Computed values

With r2SCAN, we obtain for Zr₄NiIr (space group I422) an interband ε2 (3 eV) of 14 and an interband ε2 (5 eV) of 9.8.

With r2SCAN, we obtain for Mg₃Sn₂ (space group R-3c) an interband ε2 (0.5 eV) of 1.1, an interband ε2 (0.75 eV) of 1.0, an interband ε2 (1 eV) of 6.8, an interband ε2 (1.25 eV) of 34, an interband ε2 (1.5 eV) of 18 and an interband ε2 (2 eV) of 14.

With r2SCAN, we obtain for TlBa4Bi3O12 (space group C2/m) an interband ε2 (3 eV) of 2.6 and an interband ε2 (5 eV) of 3.5.

With r²SCAN+rVV10, we obtain for B2 TmSb an interband ε2 (0.5 eV) of 93, an interband ε2 (0.75 eV) of 44, an interband ε2 (1 eV) of 18, an interband ε2 (1.25 eV) of 9.1, an interband ε2 (1.5 eV) of 6.4 and an interband ε2 (2 eV) of 5.2.